First-principles data

Formula  Space group  Case  Method  Remark  Result
alpha-quartz SiO2  -  defect pair of zirconium on the silicon site and the potassium interstitial, charge 0, spin 1/2, about C1 symmetry, nucleus: O with 1 Si at 1.58 Å, 1 Zr at 2.03 Å and 1 K at 2.65 Å, 2.03 Å from the atom with the most spin  DD-PBE0 on HSE06 geometries  this charge is never the stable one  isotropic part of the ¹⁷O hyperfine tensor -1.74 MHz; anisotropic part b of the ¹⁷O hyperfine interaction (A∥ = a_iso + 2b) -3.21 MHz; e²qQ/h for ¹⁷O -2.96 MHz; net unpaired spin inside the atomic Voronoi polyhedron 0.050 electrons
m-ZrO2  -  defect pair of germanium on the zirconium site and scandium on the zirconium site, charge 0, spin 1/2, about C1 symmetry, nucleus: O with 1 Ge at 1.86 Å and 1 Zr at 2.17 Å, with the most spin  r2SCAN on HSE06 geometries  a lower, rearranged state exists; in a test radical the isotropic part was over 25% off the all-electron value  isotropic part of the ¹⁷O hyperfine tensor -81.7 MHz; anisotropic part b of the ¹⁷O hyperfine interaction (A∥ = a_iso + 2b) -84.7 MHz
sapphire (Al2O3)  -  defect pair of yttrium on the aluminum site and the oxygen self-interstitial, charge +1, spin 1/2, about C1 symmetry, nucleus: O with 4 Al at 1.86 to 2.03 Å, 2.33 Å from the atom with the most spin  PBEsol on HSE06 geometries  -  isotropic part of the ¹⁷O hyperfine tensor -16.9 MHz; anisotropic part b of the ¹⁷O hyperfine interaction (A∥ = a_iso + 2b) -20.1 MHz; e²qQ/h for ¹⁷O 1.30 MHz; net unpaired spin inside the atomic Voronoi polyhedron 0.123 electrons
baddeleyite-type HfO2  -  defect pair of silicon on the hafnium site and zirconium on the hafnium site, charge +1, spin 1/2, about C1 symmetry, nucleus: O with 3 Hf at 2.04 to 2.14 Å, 2.7 Å from the atom with the most spin  PBEsol on HSE06 geometries  -  isotropic part of the ¹⁷O hyperfine tensor -4.74 MHz; anisotropic part b of the ¹⁷O hyperfine interaction (A∥ = a_iso + 2b) -7.69 MHz; e²qQ/h for ¹⁷O 0.42 MHz; net unpaired spin inside the atomic Voronoi polyhedron 0.049 electrons
ordered Hf0.5Zr0.5O2  Pc  defect pair of aluminum on the hafnium site and silicon on the hafnium site, polar orthorhombic phase, Hf and Zr in alternate (001) planes, charge 0, spin 1/2, about C1 symmetry, nucleus: O with 2 Hf at 2.04 to 2.13 Å and 1 Zr at 2.15 Å, 4.85 Å from the atom with the most spin  DD-PBE0 on HSE06 geometries  a lower, rearranged state exists  isotropic part of the ¹⁷O hyperfine tensor -3.42 MHz; anisotropic part b of the ¹⁷O hyperfine interaction (A∥ = a_iso + 2b) -3.01 MHz; e²qQ/h for ¹⁷O 1.37 MHz; net unpaired spin inside the atomic Voronoi polyhedron 0.017 electrons
hexagonal La2O3  P-3m1  N on O's site next to interstitial H, charge -1, spin 1/2, on the O site with 6 La at a mean 2.73 Å, about C3v symmetry, nucleus: O with 4 La at 2.30 to 2.42 Å and 1 H at 2.64 Å, 2.64 Å from the atom with the most spin, mean of 3 alike  DD-PBE0 on HSE06 geometries  this charge is never the stable one  isotropic part of the ¹⁷O hyperfine tensor -2.81 MHz; anisotropic part b of the ¹⁷O hyperfine interaction (A∥ = a_iso + 2b) -3.94 MHz; e²qQ/h for ¹⁷O 1.04 MHz; net unpaired spin inside the atomic Voronoi polyhedron 0.047 electrons
cubic Y2O3  Ia-3  defect pair of hafnium on the yttrium site and hafnium on the yttrium site, charge -1, spin 1/2, on the Y site with 6 O at a mean 2.28 Å and the Y site with 6 O at a mean 2.28 Å, about C1 symmetry, nucleus: O with 4 Y at 2.23 to 2.27 Å, 4.42 Å from the atom with the most spin  PBEsol on HSE06 geometries  -  isotropic part of the ¹⁷O hyperfine tensor -11.0 MHz; anisotropic part b of the ¹⁷O hyperfine interaction (A∥ = a_iso + 2b) -2.69 MHz; e²qQ/h for ¹⁷O -0.89 MHz; net unpaired spin inside the atomic Voronoi polyhedron 0.056 electrons
β-Ga2O3  C2/m  F on O's site next to Mg on Ga's site, charge +1, spin 1/2, on the O site with 3 Ga at a mean 1.91 Å and the Ga site with 6 O at a mean 2.00 Å, about C1 symmetry, nucleus: O with 3 Ga at 1.85 to 1.93 Å, 2.77 Å from the atom with the most spin  r2SCAN on HSE06 geometries  in a test radical the isotropic part was over 25% off the all-electron value  isotropic part of the ¹⁷O hyperfine tensor -5.89 MHz; anisotropic part b of the ¹⁷O hyperfine interaction (A∥ = a_iso + 2b) -8.00 MHz